1. H⁺-coupled one-electron reduction of aqueous [MoOCl2(OH)3]²⁻ to [MoCl2(OH)4]²⁻: LC-ωPBE-D3(BJ)/SMD//B3LYP-D4 with no outer waters (remark: the same calculation in ωB97M-V/SMD missed its lab check; the method's mean absolute error on like measurements is 0.44 V) standard-state reduction potential referenced to SHE 0.08 V
2. the aqueous half-reaction [WOF4(H2O)]⁻ + H⁺ + e⁻ ⇌ [WF4(OH)(H2O)]⁻: PBE0-D3(BJ)/SMD//B3LYP-D4 with 12 explicit outer waters (remark: the method's mean absolute error on like measurements is 0.19 V) standard-state reduction potential referenced to SHE -0.71 V
3. half-cell reaction [MoOF(OH)3(H2O)]⁻(aq) + H⁺(aq) + e⁻ ⇌ [MoF(OH)4(H2O)]⁻(aq): r²SCAN-D4/SMD//B3LYP-D4 with no outer waters (remark: the same calculation in ωB97M-V/SMD missed its lab check; the method's mean absolute error on like measurements is 0.26 V) standard-state reduction potential referenced to SHE -0.85 V
4. [WOF5(OH)]²⁻/[WOF5(OH)]³⁻ redox couple in water: PBE0-D3(BJ)/SMD//B3LYP-D4 with 12 explicit outer waters (remark: the method's mean absolute error on like measurements is 0.19 V) standard-state reduction potential referenced to SHE -1.14 V
5. H⁺-coupled one-electron reduction of aqueous [VOF5]²⁻ to [VF5(OH)]²⁻: r²SCAN-D4/SMD//B3LYP-D4 with 12 explicit outer waters (remark: the method's mean absolute error on like measurements is 0.30 V) standard-state reduction potential referenced to SHE 0.30 V